Computed values

Task: estimate the DFT-r2SCAN result for a (01-18)-oriented Hf4CN3 surface in R-3m (remark: on (01−18), next to Hf).
Answer: dissociation barrier of adsorbed H2 (r2SCAN) 0.43 eV, r2SCAN E_act for surface dissociation of H2 (gas-phase initial state) 0.31 eV, dissociative chemisorption energy of H2 with fragments on neighbouring sites at the r²SCAN level -0.99 eV and r²SCAN transition state energy for dissociative chemisorption of H2 0.31 eV

Task: estimate the DFT-r2SCAN result for a (121)-oriented Zr3Co4Ge4 surface in Immm (remark: on (121), next to Co).
Answer: dissociation barrier of adsorbed H2 (r2SCAN) 0.09 eV and r²SCAN transition state energy for dissociative chemisorption of H2 -0.37 eV

Q: What does DFT-r2SCAN give for a (001)-oriented Ba2Ti5O9 surface in P4/mmm (remark: on the BaO side of (001), next to Ba and O)?
A: The dissociation barrier of adsorbed H2 (r2SCAN) is 0.30 eV, the r2SCAN E_act for surface dissociation of H2 (gas-phase initial state) is 0.206 eV, the dissociative chemisorption energy of H2 with fragments on neighbouring sites at the r²SCAN level is 0.18 eV and the r²SCAN transition state energy for dissociative chemisorption of H2 is 0.21 eV.

Task: estimate the DFT-r2SCAN result for a (100)-oriented Gd3BiO3 surface in C2/m (remark: on (100), next to Gd and O).
Answer: dissociation barrier of adsorbed H2 (r2SCAN) 0.45 eV, r2SCAN E_act for surface dissociation of H2 (gas-phase initial state) 0.335 eV, dissociative chemisorption energy of H2 with fragments on neighbouring sites at the r²SCAN level -0.07 eV and r²SCAN transition state energy for dissociative chemisorption of H2 0.33 eV